* hydroxylated monoclinic ZrO2(-111), with 4.5 bridging OH per nm², after adsorbing 1.5 HF per nm², 1.33 nm² cell: HSE06//r²SCAN+rVV10 (remark: a rebuilt layer, which a real surface needn't reach) shift of the vacuum level from the unmodified surface (against the potential deep in the slab) 0.11 eV
* hexagonal La₂O₃ in P-3m1, interstitial oxygen (Oᵢ), charge -1, spin 1/2, about C2h symmetry, nucleus: La with 8 O at 2.35 to 2.85 Å, 2.65 Å from the atom with the most spin, mean of 4 alike: PBEsol on HSE06 geometries (remark: this charge is never the stable one; the isotropic part lacks core polarization) isotropic ¹³⁹La hyperfine coupling a -14.1 MHz, axial ¹³⁹La hyperfine coupling b (A∥ = a + 2b) 1.98 MHz
* initial complex of Ta(CH₃)₃Cl₂ with BH₃ on the gas-phase ligand-exchange pathway to TaH(CH₃)₂Cl₂ + BH₂CH₃, multiplicity: singlet: PW6B95-D3(BJ)//ωB97X-D3(BJ) (remark: not checked against measurements) enthalpy at 298 K relative to the separated reactants -65.9 kJ/mol
* polar orthorhombic (Pca21) HfO2 with Ti on 6.25% of the cation sites, (001) film at -1% biaxial strain, one quasi-random Hf30Ti2O64 cell, single domain, axis 1 the long one and 3 along the polarization as counted from fluorite: r2SCAN meta-GGA (remark: not checked against measurements) piezoelectric constant d33,f of a clamped film (along its normal) -2.60 pm/V
* gas-phase reaction SiH3(NHMe) → SiH2 + MeNH2: ωB97M-V//PBE0-D3(BJ) (remark: not checked against measurements) activation enthalpy at 298 K (one step) 288.1 kJ/mol, Gibbs energy of activation at 298 K and 1 bar (one step) 290 kJ/mol, Gibbs energy of activation at 500 K and 1 bar (one step) 291 kJ/mol, Gibbs energy of activation at 700 K and 1 bar (one step) 292 kJ/mol
* a-HfO₂/a-InGaZn₄O₇ stack, Ga atom (bonded to 3 O at 1.88 to 1.94 Å and 1 N at 1.90 Å; bonded to the added N; at the interface) at an O vacancy with 2 N in place of 2 O beside it (charge 0; 1.1 Å into the amorphous InGaZn4O7 from the interface) in a stack: HSE06 hybrid DFT (remark: one small model of the interface; includes a wider rearrangement of the stack) intrinsic-atomic-orbital (IAO) charge of Ga (ground state) 0.82 e
* a-In–Ga–Zn–O with cation ratio In:Ga:Zn = 2:1:1, O atom (bonded to 2 In and 2 Zn at 1.95 to 2.21 Å), defect-free, melt-quenched sample 5: LAK on r²SCAN geometries (remark: such values missed their lab check; a learned potential made the glass) quadrupole coupling C_Q of ¹⁷O 0.85 MHz
* trisilylamine adsorbed on bare Si0.5Ge0.5(100), with buckled dimers (p(2×2)), coverage 0.82 per nm², reacted: split into SiH3 (on Ge) and Si2NH6 (on Si), 1 Si-N bond opened: RPBE-D3//r²SCAN+rVV10 (remark: the same calculation in r2SCAN+rVV10 missed its lab check; one random arrangement of the alloy; other products may be lower) reactive adsorption energy from the gas (negative if exothermic) -1.64 eV
* gaseous AlH(CF3), name: hydrido(trifluoromethyl)aluminium: ωB97M-V//ωB97X-D3(BJ) Al 3p share of the orbital emptied by vertical ionization 44 %, Al 3s share of the orbital emptied by vertical ionization 28 %, H 1s share of the orbital emptied by vertical ionization 9 %, F 2p share of the orbital emptied by vertical ionization 4 %, share of the orbital emptied by vertical ionization that lies outside the free atoms' occupied shells 8 %, root-mean-square radius of the orbital emptied by vertical ionization 1.7 Å
* polar orthorhombic (Pca21) HfO2 with Sc on 3.12% of the cation sites and Ta on 3.12% of the cation sites, stress-free, one quasi-random Hf30ScTaO64 cell, uniform polarization reversal with oxygen crossing the cation planes, through Pbcm: r²SCAN+rVV10 mean travel of the anions relative to the cations 0.688 Å, effective charge of an anion over its travel -2.04 e
* a shorted capacitor of tetragonal (P4mm) BaTiO3 (001) between SrO-ended SrRuO3(001) electrodes, 17 cation planes thick, ending in TiO2, cubic perovskite SrRuO3 strained to fit the film, abrupt single-domain model, with Hf in place of all the outermost cations at its top interface, polarized toward the top interface: TASK on r²SCAN+rVV10 geometries (remark: the same calculation in HSE06 missed its lab check) electron barrier (interface that the polarization points away from) 1.36 eV, electron barrier (interface that the polarization points toward) 0.55 eV, hole barrier (interface that the polarization points away from) 1.25 eV, hole barrier (interface that the polarization points toward) 2.06 eV
* Ge in P6₃/mmc, Te on Ge's site at the I3 (T2) stacking fault on (0001), q = 0, with respect to the same defect in the bulk: r²SCAN (VASP) (remark: not checked against measurements; the charge may not stay on the guest; a lower structure may be missing) site energy (1.2 Å from the fault's middle, in hexagonal stacking) 0.121 eV, site energy (2.1 Å from the fault's middle, in cubic stacking) 0.038 eV, site energy (4.5 Å from the fault's middle, in cubic stacking) 0.045 eV, site energy (5.3 Å from the fault's middle, in hexagonal stacking) 0.177 eV, site energy (11.1 Å from the fault's middle, in hexagonal stacking) -0.001 eV